Simulation summary

[DFT-LDA] monoclinic Cu5Sb (010) surface (C2/m, No. 12), film thickness 7.5 Å (remark: doubtful): density of states within about 0.2 eV of the Fermi level = 0.214 states/eV per atom
[HSE06 hybrid DFT] hexagonal Cu3Pt9B5 (P-62m, No. 189), B_Pt× (3-fold site), 34-atom supercell, referenced to the pure elements (remark: doubtful: it includes the strain energy of another functional's geometry): formation energy = 3.47 eV
[r2SCAN meta-GGA] PtPdNi2Si4 (Pm): density = 8.185 g/cm³, mean distance to the nearest neighbour = 2.330 Å, lattice constant a = 5.358 Å, lattice constant b = 3.429 Å, lattice constant c = 5.866 Å, β of the conventional cell = 90.42 °
[PET-OMAD-S (machine-learned potential)] Cu6BiSbSe8 (Amm2): highest zone-centre vibration of the computed cell = 214.7 cm⁻¹, energy of mixing from Cu3SbSe4 and Cu3BiSe4 in the Pmm2 structure = -0.457 meV/atom
[HSEsol] monoclinic Cu3YP2 (001) surface (C2/m, No. 12), film thickness 19.0 Å: work function = 2.49 eV
[r2SCAN meta-GGA] tetragonal Ga3CuIr4 (I4/mmm, No. 139), V_Cu×, 32 atoms per supercell: density of states within about 0.4 eV of the Fermi level = 0.373 states/eV per atom
[r2SCAN+SOC] tetragonal In2Ag2Ba (100) surface (P4/nmm, No. 129), film thickness 4.8 Å (remark: doubtful: it includes the strain energy of another functional's geometry): surface energy = 0.68 J/m²
[HSE06 hybrid DFT] triclinic RuLaBa2O6 (P-1, No. 2), V_Ba×, 30 atoms per supercell (remark: not the ground state): computed gap between filled and empty levels = 0.000 eV, net spin moment of the cell = 7 μB, largest spin moment on one atom = 1.882 μB
[optB88-vdW] monoclinic Au4Pd2Ti (C2/m, No. 12), W_Ti, site fraction 1/4 (remark: doubtful: it includes the strain energy of another functional's geometry): substitution energy = 2.71 eV
[mBEEF] hexagonal Al5Mo (P6322, No. 182), Sb_Mo, site fraction 1/8 (remark: doubtful: it includes the strain energy of another functional's geometry): substitution energy = 4.05 eV
[r2SCAN meta-GGA] CrRu3 (P63/mmc), (0001) surface, 10.6 Å film (remark: doubtful: the cells may be in different spin or electronic states, so their differences needn't come from the stated change): surface energy = 2.16 J/m²
[r2SCAN meta-GGA] Ni2Pt6Nb, slab cut parallel to the (100) plane, film thickness ~11 Å, plane indexed on the ordered lattice, Au replacing the outermost Pt atoms: computed band gap = 0.00 eV
[r2SCAN meta-GGA] rhombohedral potassium hexafluoroiridate(V) (R-3m, No. 166), (11-20) face, film thickness 7.6 Å: magnetic moment = 0.25 μB per atom
[HISS+SOC] AlBiO3, slab cut parallel to the (001) plane, film thickness ~10 Å, plane indexed on the ordered lattice, Ga replacing the outermost Bi atoms: ionization energy = 6.30 eV
[HSE06 hybrid DFT] CsAuClF2 (C2/m) (remark: doubtful: it relaxed to a cell whose proportions differ from the given one's by over 8%): computed smallest direct gap = 3.116 eV
[PET-OMat-S (machine-learned potential)] trigonal Al5InP3As3 (P3m1, No. 156), In_Al× (site 3 of 5), 36-atom supercell, referenced to the pure elements: formation energy = 0.96 eV